DFT results

With PET-MAD-S 1.6 (machine-learned potential), we obtain for a neutral interstitial fluorine atom (Fᵢ) in γ-copper iodide (space group F4̄3m) (32-atom supercell, Cu-rich conditions) a formation enthalpy of -2.23 eV.

Calculations on a neutral selenium-on-sulfur antisite (SeS) in Zn₂SSe (space group P4̄m2) (+3% biaxial (001) strain, 32-atom supercell, elemental reference states) with DFT (LDA) (remark: doubtful: it includes the strain energy of another functional's geometry) yield a formation enthalpy of 0.23 eV.

Calculations on Sn₅S₂Se₃ (space group R3̄m) with PW91 (remark: doubtful: it includes the strain energy of another functional's geometry) yield an enthalpy of formation of -0.44 eV per atom.

With DFT-PBE, we obtain for the (010) face of güggenite (MgCu₂O₃) (19.0 Å slab) a ⟨d_NN⟩ of 1.959 angstrom, a film thickness measured between the outermost atomic centers of 17.16 angstrom and a shortest nearest-neighbor distance of 1.906 angstrom.

Calculations on a neutral He interstitial in TiNbAlC (space group P-6m2) (32-atom cell, from the pure elements) with PET-OMat-S (machine-learned potential) yield a formation enthalpy of 1.46 eV.

Calculations on LaBiO₂I₂ (space group P4mm) with PBE+D3(BJ) yield an enthalpy of formation of -2.06 eV per atom.

Calculations on the SrPtGe₃ (100) surface (space group I4mm) (4.5 Å slab) with DFT-r2SCAN yield an electron work function of 4.09 eV.

With DFT (LDA), we obtain for the InAlS₃ (101̄0) surface (space group P6₃/mmc) (13.5 Å slab) a ⟨d_NN⟩ of 2.378 angstrom, a film thickness measured between the outermost atomic centers of 12.73 angstrom and a shortest nearest-neighbor distance of 2.222 angstrom.

With DFT-PBEsol, we obtain for h-TiAl₂ a D(E) averaged from about 0.2 eV below to about 0.2 eV above E_F of 0.444 states/eV per atom.

With DFT-PBEsol, we obtain for Zr2CSe (space group R-3m) (remark: doubtful) a D(E) averaged from about 0.4 eV below to about 0.4 eV above E_F of 0.312 states/eV per atom.

Calculations on a gold-for-palladium substitution (AuPd) (site 2 of 3) in Y₃Pd₄ (space group R3̄) (x_Au = 6.25%) with DFT-PBE yield a D(E) averaged from about 0.4 eV below to about 0.4 eV above E_F of 0.541 states/eV per atom.

Calculations on a film, in (112̄0) orientation, of InAlP₂ (~8 Å thick ({110} of the parent cubic lattice), outermost P replaced by N) with DFT-PBE yield a calculated energy gap of 0.81 eV.

Calculations on LiCo₂O₄ (space group Imma) with DFT-HSE06 yield a max. atomic spin moment m_s of 2.981 μB.

With rSCAN, we obtain for a neutral vacancy on the indium sublattice (VIn) (site 2 of 2) in In₂Al₂BAs₅ (space group P1) (supercell size: 30 atoms, reference: pure elements) (remark: doubtful: it includes the strain energy of another functional's geometry) a formation enthalpy of 3.21 eV.

Calculations on Au₂CdHfSn₂ (space group R3m) with DFT-PBE yield a lattice parameter a of 4.597 angstrom and a c lattice constant of 23.23 angstrom.

Calculations on the (001) face of Li₂PtF₆ (lithium hexafluoroplatinate(IV)) (space group P4₂/mnm) (18.3 Å slab) with DFT (LDA) yield a calculated min. direct gap of 2.359 eV.

Calculations on LiH₂N (space group Fddd) with DFT-PBEsol yield an average ε_∞ of 2.822 and a directionally averaged long-wavelength refractive index of 1.680.

Calculations on InGaAsSb (space group R3m) with DFT-PBEsol yield a lattice parameter a of 4.316 angstrom and a c lattice constant of 21.13 angstrom.

Calculations on HfTiMo2Si4 (space group C2/m) with DFT-r2SCAN yield an atomic volume of 15.3 Å³/atom.

With DFT-PBEsol, we obtain for a neutral vacancy on the chlorine sublattice (VCl) in Cu₃TeS₃Cl (space group R3m) (supercell size: 32 atoms, reference: pure elements) a formation enthalpy of 2.21 eV.

With RPBE+D3, we obtain for CdZnSiS₄ (space group Imma) an atomic volume of 19.5 Å³/atom.

Calculations on the Cu3Au-type Ag₃Au (111) surface (4.8 Å slab) with DFT-PBE yield a surface energy of 0.74 J/m2.

Calculations on the Ga₃Al₂As₅ (100) surface (space group Imm2) (8.1 Å slab) with SCAN yield an ionization energy of 5.38 eV.

With PBEsol+D3(BJ), we obtain for a neutral aluminum-on-indium antisite (AlIn) (site 1 of 3) in In₃Al₃P₂Sb₄ (space group P3m1) (supercell size: 36 atoms, reference: pure elements) a formation enthalpy of -0.21 eV.